Relaxed structures from a DFT study of the reaction HCOOH* → HCOO* + H* on Ru(10-15) precovered with 0.6 cymene per nm²

They can include metastable forms and reference structures, such as a clean host or a free molecule. Learned potentials proposed many of the starting structures, and made any amorphous part.

A slab (C10H14Ru100), relaxed in rev-vdW-DF2 with the first 50 atoms held:
124
Lattice="14.2115 0 0 -6.4626 11.9131 0 0 0 25" pbc="T T F"
Ru 7.378 0.919 6
Ru 6.086 3.302 6
Ru 4.793 5.684 6
Ru 3.501 8.067 6
Ru 2.208 10.449 6
Ru 0.273 0.148 6.134
Ru -1.02 2.53 6.134
Ru -2.312 4.913 6.134
Ru -3.605 7.296 6.134
Ru -4.897 9.678 6.134
Ru 4.793 1.058 6.804
Ru 3.501 3.441 6.804
Ru 2.208 5.824 6.804
Ru 0.916 8.206 6.804
Ru -0.377 10.589 6.804
Ru 11.899 0.288 6.937
Ru 10.607 2.67 6.937
Ru 9.314 5.053 6.937
Ru 8.022 7.435 6.937
Ru 6.729 9.818 6.937
Ru 2.208 1.198 7.607
Ru 0.916 3.581 7.607
Ru -0.377 5.963 7.607
Ru -1.669 8.346 7.607
Ru -2.962 10.728 7.607
Ru 9.314 0.427 7.741
Ru 8.022 2.81 7.741
Ru 6.729 5.192 7.741
Ru 5.437 7.575 7.741
Ru 4.144 9.958 7.741
Ru -0.377 1.338 8.41
Ru -1.669 3.72 8.41
Ru -2.962 6.103 8.41
Ru -4.254 8.485 8.41
Ru -5.547 10.868 8.41
Ru 6.729 0.567 8.544
Ru 5.437 2.949 8.544
Ru 4.144 5.332 8.544
Ru 2.852 7.714 8.544
Ru 1.559 10.097 8.544
Ru 11.25 1.477 9.214
Ru 9.957 3.86 9.214
Ru 8.665 6.242 9.214
Ru 7.372 8.625 9.214
Ru 6.08 11.008 9.214
Ru 4.144 0.706 9.348
Ru 2.852 3.089 9.348
Ru 1.559 5.471 9.348
Ru 0.267 7.854 9.348
Ru -1.026 10.237 9.348
Ru 8.677 1.622 10.011
Ru 7.384 4.003 10.01
Ru 6.087 6.383 10.008
Ru 4.791 8.768 10
Ru 3.503 11.152 10.012
Ru 1.567 0.848 10.124
Ru 0.281 3.237 10.12
Ru -1.018 5.618 10.112
Ru -2.303 8 10.125
Ru -3.607 10.386 10.135
Ru 6.08 1.758 10.796
Ru 4.784 4.139 10.797
Ru 3.495 6.525 10.799
Ru 2.202 8.903 10.799
Ru 0.907 11.287 10.797
Ru 13.169 0.982 10.926
Ru 11.876 3.361 10.933
Ru 10.592 5.743 10.935
Ru 9.302 8.125 10.932
Ru 8.001 10.513 10.916
Ru 3.484 1.889 11.647
Ru 2.187 4.27 11.648
Ru -0.396 9.033 11.649
Ru 10.588 1.116 11.743
Ru 9.29 3.496 11.745
Ru 7.996 5.88 11.725
Ru 0.889 6.649 11.657
Ru 6.691 8.253 11.726
Ru 5.42 10.638 11.733
Ru -1.694 11.42 11.652
Ru 0.857 2.059 12.317
Ru -0.42 4.404 12.328
Ru -1.711 6.777 12.333
Ru -2.982 9.136 12.327
Ru -4.292 11.557 12.407
Ru 7.975 1.241 12.471
Ru 6.682 3.629 12.471
Ru 5.386 6.009 12.473
Ru 4.095 8.391 12.471
Ru 2.799 10.77 12.474
Ru 12.573 2.235 13.08
Ru 11.302 4.566 13.085
Ru 10.005 6.927 13.103
Ru 8.718 9.322 13.103
Ru 7.342 11.73 13.115
Ru 5.5 1.437 13.235
Ru 4.202 3.814 13.235
Ru 2.903 6.199 13.236
Ru 1.61 8.582 13.238
Ru 0.312 10.968 13.234
H 8.681 6.549 14.646
C -4.008 11.351 14.681
H -2.965 11.665 14.797
H 2.794 2.093 14.926
C -4.296 9.924 14.89
C 1.445 0.401 14.979
H 1.069 2.542 15.097
H -3.433 9.295 15.129
C 7.544 10.463 15.148
C 8.597 9.469 15.236
C -6.366 11.874 15.203
C 1.832 1.795 15.376
H 10.231 7.223 15.428
H 6.535 10.143 15.422
C 9.154 6.987 15.572
H 13.607 0.645 15.692
H 7.271 7.951 15.901
C 8.34 8.2 16.035
H 9.123 6.163 16.301
H 1.944 1.827 16.475
C 8.59 8.48 17.528
H -4.558 8.707 17.706
H 7.997 9.341 17.87
H 8.317 7.609 18.14
